First-principles data

Calculations on tetragonal MgMnRu4Ga2 [#123] (under 7.5 GPa pressure) with GAM yield a total magnetic moment per atom of 0.17 Bohr magnetons per atom.